N(CH$_3$)$_2$(ads) on Al-terminated CuAl$_2$(001), θ phase
functional: rev-vdW-DF2
net Bader charge on the adsorbate: -0.95 e
work function change on adsorption (one adsorbate per 1.46 nm²): -0.44 eV
highest harmonic wavenumber of the adsorbate: 2973 cm-1

Zr$_3$Cu$_4$Ge$_2$ (P$\bar{6}$2m), r2SCAN structure
functional: r²SCAN + Boltzmann transport with a constant mean free path
remark: this method missed its lab check
ordinary weak-field Hall coefficient at 295 K (negative if electron-like) (field along a): -11.4 ×10⁻¹⁰ m³/C
ordinary weak-field Hall coefficient at 295 K (negative if electron-like) (field along c): -7.45 ×10⁻¹⁰ m³/C
ordinary weak-field Hall coefficient at 295 K (negative if electron-like) (averaged over directions): -10.1 ×10⁻¹⁰ m³/C